Crystal	Symmetry	Theory	Remark	Result
FrTl3Br8	P-3m1	r²SCAN+rVV10	-	formation energy -0.82 eV atom⁻¹
monoclinic Ga$_{2}$I$_{3}$	P2$_{1}$/c	HSE06	-	calculated minimum vertical gap between the valence and conduction bands 3.05 eV; calculated E$_{gap}$ with SO coupling 2.93 eV; calculated lowest direct bandgap including spin-orbit interaction 2.97 eV
tetragonal GaCrAsO$_{6}$	P4$_{2}$nm	r²SCAN+U	-	Cr NQCC (absolute value) 35.3 MHz; highest zero-field quadrupole resonance frequency of the Cr nuclei 17.8 MHz; arsenic electric field gradient (V$_{zz}$) -1.39 ×10²¹ V/m²; quadrupole asymmetry parameter for arsenic 0.18; As NQCC (absolute value) 10.5 MHz; highest zero-field quadrupole resonance frequency of the As nuclei 5.26 MHz
Na15SnGe8P	Cmcm	r²SCAN	-	average Bader charge of Na 0.79 e; average Bader charge of Sn -2.65 e; average Bader charge of Ge -0.86 e; average Bader charge of P -2.23 e
LiRaGaF6	P312	r²SCAN + spin-orbit coupling	-	VB spin splitting 34 meV; conduction-band spin splitting Δ$_{c}$ 0.00 meV
Mg6Ag2Ga	Immm	r²SCAN	-	average Bader charge of Mg 1.35 e; average Bader charge of Ag -2.69 e; average Bader charge of Ga -2.74 e
orthorhombic GdCoC$_{2}$	Amm2	r²SCAN	-	average Bader charge of Gd 1.75 e; average Bader charge of Co 0.14 e; average Bader charge of C -0.95 e
orthorhombic ordered BaGa$_{1.5}$Al$_{0.5}$	Fmmm	r²SCAN	metallic, and in good metals electrons carry most of the heat	bulk-to-shear modulus ratio 1.44; longitudinal wave velocity 4.03 km s⁻¹; shear sound velocity 2.42 km s⁻¹; average sound velocity 2.68 km s⁻¹; Debye characteristic temperature 258 K; glass limit of κ$_{lat}$ 0.52 W m-1 K-1